Simulation summary

Task: estimate the PBE0-D3(BJ) on r²SCAN+rVV10 geometries result for the reaction Si-H + HCl → Si-Cl + H2 of one molecule with one Si-H bond in Si-rich a-SiN:H with 13 at.% H (Si$_{52}$N$_{56}$H$_{16}$ model) (H bound to 1 Si is displaced from Si with 1 H and 3 N ligands, at a single representative 1.48 Å bond) (remark: the glass is a bond-switching model).
Answer: theoretical gap of the cell at Γ (before the molecule comes) 3.99 eV, theoretical gap of the cell at Γ (with the molecule beside it, before it reacts) 3.97 eV, theoretical gap of the cell at Γ (at the transition state) 3.93 eV and theoretical gap of the cell at Γ (in the product) 3.99 eV

Q: What does RPBE//r²SCAN+rVV10 give for initially unpassivated 4H-SiC(11$\bar{2}$0) with 22.4 nm⁻² adsorbed F (1.07 nm² surface cell) (remark: a rebuilt layer, which a real surface needn't reach; r2SCAN+rVV10 missed its lab check on level shifts)?
A: The shift of the vacuum level from the unmodified surface (against the potential deep in the slab) is 1.53 eV.

Task: estimate the RPBE//rev-vdW-DF2 result for adsorbed CH$_{3}$CHOH on Ru(0001) bearing 1.3 preadsorbed 2,3-dimethylbutadiene (dmbd) molecules per nm² (1.59 nm² cell, dmbd: 2,3-dimethylbutadiene) (remark: the same calculation in rev-vdW-DF2 missed its lab check on clean surfaces).
Answer: formation energy (against CH4(g), H2O(g) and H2(g)) 2.78 eV

Measurements on InP (F-43m) find a defect level above the valence band of 0.96 eV (for Cr, deep acceptor).
Q: What does DFT-HSE06 give for Cr on In's site in zinc-blende InP (space group F-43m) (in its lowest form at each charge)?
A: The transition level above valence band (0/-1) is 0.78 eV, the pressure coefficient of the transition level's height above the valence band (0/-1) is 22 meV/GPa and the pressure coefficient of the transition level's depth below the conduction band (0/-1) is 66 meV/GPa.

Task: estimate the rev-vdW-DF2//r²SCAN+rVV10 result for the reaction Mg-O-H* + InMe3 → Mg-O-InMe2* + CH4 (next cycle's ligand exchange; following O-H* + MgCp2 → O-Mg(C5H5)* + CpH and then O-Mg(C5H5)* + H2O → O-Mg(OH)* + CpH; the grafted Mg is bonded to two O and one OH of the surface) on α-cristobalite SiO2(101) with 4.9 single silanols per nm² (1.63 nm² cell) (remark: r2SCAN+rVV10 missed its lab check on barriers; the reference surface relaxed to a lower form; the starting fragment isn't quite the equation's).
Answer: activation barrier (from the adsorbed state) 0.30 eV, transition-state energy (relative to the separated reactants) -0.64 eV and reverse barrier (from the adsorbed products) 1.51 eV

Task: estimate the PBEsol ΔSCF on r²SCAN+rVV10 geometries result for an N atom (in C4H13N2Si; bonded to 2 C and Si, and to Zn of the surface) of the adsorbed product of the step SiH(NMe2)3 → SiH(NMe2)2* + NMe2* on bare w-ZnO(10$\bar{1}$0) (coverage = 0.75/nm2) (remark: its lab check passed, but had no case like this; the product may have lower forms).
Answer: core-level N 1s binding energy (from the vacuum level of the adsorbate-free surface, calibrated to one measured line) 405.10 eV

Q: What does ωB97M-V/C-PCM//B3LYP-D4 give for the aqueous cleavage of the Si-N bond of Si(NHSiH3)2F-NHSiH3 (a cluster model of silicon nitride) by H3PO4 with H3O⁺ (3 further explicit waters, etchant at 1 mol/L, its parts already together, associative path) (remark: this method missed its lab check; ωB97M-V's Si-N barriers are far below those from measured etch rates)?
A: The Gibbs energy barrier at 25 °C (largest rise from the reactants or any minimum reached first) is 38.5 kJ/mol and the log10 of the Eyring rate per bond in s⁻¹ (25 °C, 1 mol/L of preassociated etchant) is 6.1.

Q: What does LAK on r²SCAN geometries give for an O atom (bonded to 2 In and 1 Ga; 3.20 Å from the defect) at an O vacancy (charge +2; the missing O was bonded to 4 In; nearest metals In at 2.4 Å, In at 2.4 Å, In at 2.6 Å, In at 2.7 Å and Ga at 3.3 Å) in amorphous InGaZnO_x (In/Ga/Zn molar ratio 3/2/1) (remark: such values missed their lab check; a learned potential made the glass; includes a lasting rearrangement of the glass)?
A: The quadrupole coupling C_Q of ¹⁷O is 5.41 MHz.

Task: estimate the r²SCAN with semicore states result for an In atom (bonded to 6 O at 2.11 to 2.52 Å) in amorphous InGaZnO_x (In/Ga/Zn molar ratio 10/1/1) (pristine, quenched model 5) (remark: such values missed their lab check, which had only other elements; a learned potential made the glass).
Answer: quadrupole coupling C_Q of ¹¹⁵In 208 MHz

Q: What does HISS give for a V_O + NH complex near the a-HfO$_{2}$/a-SiO$_{2}$ interface (0.3 angstroms inside the HfO$_{2}$ (amorphous) from interface 1) (remark: one site in one model; includes a wider rearrangement of the stack; the same calculation in HSE06 missed its lab check)?
A: The transition level above valence band of amorphous HfO2 (0/-2) is 5.33 eV.

Q: What does harmonic transition-state theory on RPBE//rev-vdW-DF2 give for the process Hf(NH)F(a) → Hf(HF)N(a) at the Hf/N-terminated HfN(100) surface (remark: probably too high; no saddle, and the path may rise further; a reactant or product has no intact minimum)?
A: The log10 of the forward rate constant in s⁻¹ (200 °C) is -15.4, the log10 of the forward rate constant in s⁻¹ (300 °C) is -10.2 and the log10 of the forward rate constant in s⁻¹ (400 °C) is -6.5.

Q: What does RPBE//rev-vdW-DF2 give for NO adsorbed on Mo(110) precovered with 1.1 PhMe per nm² (1.75 nm² cell) (remark: the same calculation in rev-vdW-DF2 missed its lab check on clean surfaces)?
A: The adsorption energy (negative if bound) is -2.97 eV.

Q: What does rev-vdW-DF2 on r²SCAN+rVV10 geometries give for one NH3 molecule in amorphous TiSi2O6 (at one cell's lowest site, centred 2.42 Å from the nearest atom of the undisturbed glass, closest contact H to O 2.17 Å) (remark: not checked against measurements; a learned potential made the glass; bonds of the glass change)?
A: The solution energy (from the free gas, negative if bound) is -1.18 eV.

Task: estimate the ωB97M-V/SMD//B3LYP-D4 result for the aqueous cleavage of the Si-C bond of Si(OH)2-CH2 in the ring Si(OH)2CH2(SiH2CH2) (a cluster model of SiC or SiCO) by HF2⁻ (3 extra explicit H2O, [etchant] = 1 M, associative pathway) (remark: this method missed its lab check).
Answer: Gibbs energy of the reactant complex relative to the separated reactants (25 °C) 16.3 kJ/mol, Gibbs energy of the first transition state relative to the separated reactants (Si-F forms, 25 °C) 57.0 kJ/mol, Gibbs energy of the intermediate relative to the separated reactants (adduct, 25 °C) 51.6 kJ/mol, Gibbs energy of the second transition state relative to the separated reactants (Si-C breaks and 2 H transfers, 25 °C) 75.8 kJ/mol and Gibbs energy of the product complex relative to the separated reactants (25 °C) -159.3 kJ/mol

Task: estimate the r²SCAN-D4/SMD//B3LYP-D4 result for H$_{2}$O$_{2}$(aq) + In(OH)$_{2}$(OInF$_{2}$(H$_{2}$O))(H$_{2}$O)(aq) → InF$_{2}$(OOH)(H$_{2}$O)(aq) + In(OH)$_{3}$(H$_{2}$O)(aq) (1 molar in pure water, molecules treated as undissociated, explicit solvent omitted) (remark: checked against only a few measurements).
Answer: Gibbs energy of reaction at 25 °C 53.0 kJ/mol

Task: estimate the r²SCAN on r²SCAN+rVV10 geometries result for reacted dicobalt hexacarbonyl tert-butylacetylene (rearranged) on bare m-ZrO$_{2}$($\bar{1}$11) surface (coverage = 0.75/nm2) (remark: other products may be lower).
Answer: shift of the vacuum level by the adsorbate (relative to the adsorbate-free surface) -0.71 eV

Q: What does DFT-PBEsol give for the band of the twist of GeH2 bonded to two Ge (one mode per cell) at the reacting site after the step Ge2H6(g) → Ge2H5* + H* (at the two atoms of one dimer (bare Si and bare Ge)) on otherwise H-terminated Si(001)-2×1 (cell area 2.4 nm²) (remark: not checked against measurements; the product may have lower forms)?
A: The infrared intensity (per cell, field normal to the surface) is 5.2 km/mol.

Q: What does DFT-PBEsol give for Ruddlesden-Popper Ba4Ti3O10 (stress-free, space group Fmm2, the ideal Ruddlesden-Popper cell's axes a ≤ b)?
A: The lattice constant a is 3.999 Å, the lattice constant b is 3.999 Å, the lattice constant c is 29.002 Å and the volume per formula unit is 231.85 Å³.

Q: What does r²SCAN with semicore states give for an O atom (bonded to 2 In and 2 Ga at 2.03 to 2.29 Å) in amorphous oxide of In and Ga in the atomic ratio 2:1 (pristine, quenched model 4) (remark: such values missed their lab check; a learned potential made the glass)?
A: The quadrupole coupling C_Q of ¹⁷O is 2.70 MHz.

Task: estimate the RPBE on r²SCAN+rVV10 geometries result for a slab of hexagonal wurtzite Al$_{0.86}$B$_{0.14}$N(0001) in contact on both sides with the (0001) surface of short-circuited titanium electrodes (8 cation layers thick, ordered alloy with zigzag minority-cation chains, hcp Ti strained to match the film, single domain) (remark: the same calculation in r2SCAN+rVV10 missed its lab check; an electrode reconstructed; an interface reacted; includes any change in the interface's bonding).
Answer: change in the electron barrier on polarization switching (pointing away from the electrode minus toward it) -0.01 eV

Task: estimate the DFT-PBEsol result for NaCl-type AlN with 16.7% Be and 16.7% Ti substitution on the cation sublattice (σ = 0, single SQS configuration, Al$_{32}$Be$_{8}$Ti$_{8}$N$_{48}$) (remark: the same calculation in r2SCAN+rVV10 missed its lab check).
Answer: energy relative to the wurtzite phase 141.3 meV per formula unit

Q: What does r²SCAN with HSE06 band edges give for Ca incorporated on the Hf sublattice (CaHf) in ordered Hf$_{0.5}$Zr$_{0.5}$O$_{2}$ (space group P2$_{1}$, No. 4) (ordered alloy, chemical potentials referenced to the elemental phases) (remark: not checked against measurements)?
A: The formation energy with Fermi level in mid gap is 3.21 eV and the most stable charge with Fermi level in mid gap is -2 e.

Q: What does RPBE//r²SCAN+rVV10 give for the etch step (*N)2SiF2 + HBr(g) → (*N)SiBrF2 + *NH (HBr breaking the Si-N back bond; once the site has reacted with 1 HF; the site also has a dative bond to *NH2) on β-Si3N4(0001) with 6.0 NH2 and 6.0 NH per nm² (1.50 nm² cell) (remark: not checked against measurements; a proton is already shared or passed in the adsorbed state)?
A: The adsorption energy before reaction (negative if bound) is -0.79 eV.

Q: What does r²SCAN+rVV10//rev-vdW-DF2 give for the reaction AlH2(Me-amd)* → AlH(Me-amd)* + H* on Al/Ru-terminated RuAl(110) (Me-amd: N,N'-dimethylacetamidinate) (remark: this method puts whole depositions too far uphill; the slab's lower magnetic state isn't used)?
A: The reaction energy (each species adsorbed separately) is 0.04 eV.